ωB97M(2)//PBE0-D3(BJ) gives the gas-phase reaction Zr(NEtMe)4 + H2O → Zr(NEtMe)3(OH) + HNEtMe (remark: not checked against measurements) a ΔH_rxn at 298 K of -66.7 kJ/mol.
CCSD(T)//PBE0-D3(BJ) gives the gas-phase reaction Al(CH2CHCH2)I2 → Al(CH2CHCH2)I + I (remark: not checked against measurements) a ΔrH(298 K) of 328.3 kJ/mol.
ωB97M-V//PBE0-D3(BJ) gives the gas-phase reaction Pt(CH3)2(cod) → Pt(CH3)(cod) + CH3 (cod: 1,5-cyclooctadiene) (remark: not checked against measurements) a ΔrH(298 K) of 298.6 kJ/mol.
PBE0-D3(BJ) gives the gas-phase reaction Zn(vinyl)Cl → ZnHCl + C2H2 (remark: not checked against measurements) a ΔH_rxn at 298 K of 180.0 kJ/mol and a reaction entropy at a temperature of 298 K and a pressure of 1 bar of 125 J/(mol K).